DFT results

r2SCAN+rVV10 gives the reaction Mg-O + HCl → Mg-Cl + H-O of one molecule with one Mg-O bond in non-crystalline MgSiO3 (at one 1.91 Å bond picked for a low transition state, with the attacked Mg bonded to 5 O, and the leaving O to 1 Si and 2 Mg at angles of 88° and 170° to the bond, before the molecule comes) (remark: a learned potential made the glass) a q_Bader(attacked Mg) of 1.72 e and a partial charge (Bader) on the leaving O of -1.64 e.